{"formula": "Cd₃Pb₄Te₃Se₄", "sg": "Cm, no. 8", "xc": "MS-B86bl", "calculated band-gap energy [eV]": 0.25}
{"formula": "TiW₃ intermetallic", "sg": "Fm3̄m, no. 225", "xc": "DFT (LDA)", "electronic density of states near the Fermi level (within about 0.2 eV) [states/eV per atom]": 0.791, "average v_F [10⁵ m/s]": 5.807}
{"formula": "H2HgNCl", "sg": "Pmma", "case": "neutral N interstitial, 40-atom cell", "xc": "HISS", "remark": "doubtful", "calculated max. energy gap near E_F [eV]": 3.323}
{"formula": "NbVO₅ (niobium vanadium oxide)", "sg": "Pmn2₁, no. 31", "case": "Nb-site Mo, 12.5% Mo-doped", "xc": "DFT-PBEsol", "remark": "doubtful: differences from other cells or methods may come from unequal k-meshes, smearings or other settings", "largest local spin magnetic moment μ_spin [μ_B]": 0.429}
{"formula": "W₇Mo₅ intermetallic", "sg": "C2/m, no. 12", "case": "(100) face, 20.0 Å slab", "xc": "EAM (force field)", "surface energy σ [J m-2]": 2.34}
{"formula": "HfPdAs (hafnium palladium arsenide)", "sg": "P6̄2m, no. 189", "case": "(101̄0) face, 5.7 Å slab", "xc": "DFT (r2SCAN)", "electronic density of states near the Fermi level (within about 0.2 eV) [states/eV per atom]": 0.744}
{"formula": "RbCrCl3", "sg": "C2/c", "case": "(100) surface, 12.0 Å film", "xc": "hybrid DFT (HSE06)", "remark": "not the ground state", "calculated band-gap energy [eV]": 3.29}
{"formula": "Nb₂Te₃ (niobium telluride)", "sg": "P2₁/m, no. 11", "case": "(010) face, 3.6 Å slab", "xc": "DFT (r2SCAN)", "IP [eV]": 4.68}
{"formula": "laurite (RuS₂)", "experiment": "a = 5.58 Å (pyrite), density 6.248 g/cm³ (pyrite, 298 K, X-ray diffraction)", "xc": "DFT-PBEsol", "a-axis length [angstrom]": 5.580, "mass per unit volume [g/cm3]": 6.317, "⟨d_NN⟩ [angstrom]": 2.242, "minimum nearest-neighbour distance [angstrom]": 2.195}
{"formula": "LaScSe₂ (lanthanum scandium selenide)", "case": "(112̄0)-oriented film, roughly 12 angstroms thick, using the ordered phase's crystallographic axes, outermost lanthanum atoms replaced by lutetium", "xc": "DFT-PBEsol", "electronic density of states near the Fermi level (within about 0.2 eV) [states/eV per atom]": 0.567}
{"formula": "Pt₂Pd₇ intermetallic", "sg": "P6̄2m, no. 189", "case": "(101̄0) face, 19.7 Å slab", "xc": "mTASK", "electronic density of states near the Fermi level (within about 0.2 eV) [states/eV per atom]": 1.832}
{"formula": "Mg₂Y intermetallic", "sg": "I4₁/amd, no. 141", "case": "(001) face, 20.6 Å slab", "xc": "hybrid DFT (HSE06)", "workfunction [eV]": 2.94}